Simulation summary

With PBEsol, we obtain for the (11-20) surface of TiTaZnC (space group R3m) (7.7 Å film) a surface energy of 2.5 J/m2.

Calculations on PtTa8 (space group Fmmm) with r2SCAN yield an energy of formation of -0.2 eV/atom.